## Ca6ZrO8 in Fm-3m
r²SCAN results
shear modulus: 73 GPa
Young's modulus: 179 GPa

## TiTaS$_4$ in Cc, No. 9
rev-vdW-DF2 results
barrier to sliding: 0.36 meV/Å²
barrier to sliding, at the harder gap if there are two: 0.36 meV/Å²

## Ti$_2$NbC$_2$ in C2/c, No. 15
r²SCAN results
energy of formation: -0.78 eV/atom

## PrYSiO$_4$Te in Pbcm, No. 57
r²SCAN results
energy of formation: -3.15 eV/atom

## BaSc$_{35}$As$_{25}$S$_{10}$ in Pmmm, No. 47
r²SCAN results
bulk modulus: 89 GPa

## LiMg$_2$Cu$_3$ in P6$_3$/mmc, No. 194, face: (0 0 1)
r²SCAN results
mean surface energy of the equilibrium shape: 1.17 J/m²
flatness of the equilibrium shape: 1.05
elongation of the equilibrium shape: 1
sphericity of the equilibrium shape: 0.98
formation energy of a 5 nm particle: 0.026 eV per atom
share of the equilibrium shape on {0001}: 10 %

## neodymium tantalate in C2/c, No. 15, (010) facet, against: SiC
band alignment (HSE06, as a correction to r2SCAN) results
remark: 4f levels left out
barrier for electrons from cubic SiC by HSE06: 1.83 eV
barrier for holes from cubic SiC by HSE06: 1.60 eV
limiting barrier from cubic SiC by HSE06 at the most stable face: 1.60 eV

## Al24ZrGe4TcO48 in P2
r²SCAN results
energy of formation: -3.00 eV/atom

## KSrPtRuO$_6$ in P2$_1$/m, No. 11
r²SCAN results
largest atomic moment: 1.48 μB
magnetisation: 0.00 T
lead of parallel spins over the best other order: -4 meV per magnetic atom

## InTaO$_3$ in C2/m, No. 12, (001) facet
r²SCAN results
remark: may be polar
surface energy: 0.67 J/m2

## WGe in P213, (210) surface
r²SCAN results
surface energy: 1.93 J/m2

## Li2MgSiTe2Se2 in Pc
r2SCAN+rVV10 results
energy of formation: -0.92 eV/atom

## Ti$_6$Au$_3$Tl in P$\bar{6}$m2, No. 187
r2SCAN+rVV10 results
volume: 17.9 Å³/atom

## Li$_6$Ba$_8$Mg$_2$NF$_{23}$ in Pmmn, No. 59
r²SCAN results
bulk modulus: 79 GPa

## Bi3VO7 in P-1
derived from the study of a defect (r2SCAN, against HSE06's band edges), and from the study of self-trapping (r2SCAN, with the carrier's self-interaction removed) results
cost of replacing a hole by a proton: -1.20 eV

## chromium molybdate in R$\bar{3}$, No. 148
r2SCAN+U results
density: 3.42 g/cm³
energy above competing phases: -20 meV/atom

## lithium indium oxide in R$\bar{3}$m, No. 166, H interstitial ($\mathrm{H_{i}}$)
r2SCAN, against HSE06's band edges results
formation energy of interstitial H⁺ at the valence-band top, from H2 gas: -2.19 eV

## nickel bismuthide in Cmcm, No. 63
r²SCAN results
shear modulus: 32 GPa
Young's modulus: 86 GPa

## Nb$_{10}$Co$_2$Pt$_3$ in Pmn2$_1$, No. 31
r²SCAN results
density: 11.00 g/cm³
energy above competing phases: 27 meV/atom
cohesive energy: 6.41 eV/atom
states at Fermi level: 0.81 per eV per atom

## LiBe$_2$InTe$_4$ in Pmn2$_1$, No. 31
HSE06 results
calculated least direct gap: 2.29 eV
density: 4.98 g/cm³
energy above competing phases: 42 meV/atom

## Hf3BN2 in Immm
r²SCAN results
density: 12.88 g/cm³
energy above competing phases: 10 meV/atom
cohesive energy: 7.38 eV/atom
states at Fermi level: 0.21 per eV per atom

## Ti$_2$GeF$_{12}$ in R$\bar{3}$, No. 148, treated as non-magnetic
r2SCAN+U+rVV10 results
volume: 12.1 Å³/atom

## LuZrN$_2$ in P4/nmm, No. 129
r²SCAN results
volume: 12.6 Å³/atom

## Zr$_3$Ta$_2$Si$_3$C in P6$_3$/mcm, No. 193
r²SCAN results
net moment: 0.00 μB/atom